RbPbI3 (Cmcm); r2SCAN+rVV10, averaged at 300 K; direction-averaged hole mass 0.66 m_0
tetragonal YOBr (P4/nmm, No. 129); r2SCAN+D4, averaged at 300 K; direction-averaged hole mass 1.65 m_0
HfNBr (Pmmn); r2SCAN+D4, averaged at 300 K; direction-averaged hole mass 0.65 m_0